First-principles data

DD-RSH-CAM predicts that a Sr substitutional on Mo in 2H-MoSe₂ has a nearest-neighbour Sr–Se distance, charge state 0 of 2.76 Å, an off-centre displacement of the Sr atom at charge 0 of 0.20 Å, a nearest-neighbour Sr–Se distance, charge state -1 of 2.79 Å, an off-centre displacement of the Sr atom at charge -1 of 0.02 Å, a nearest-neighbour Sr–Se distance, charge state -2 of 2.79 Å and an off-centre displacement of the Sr atom at charge -2 of 0.03 Å.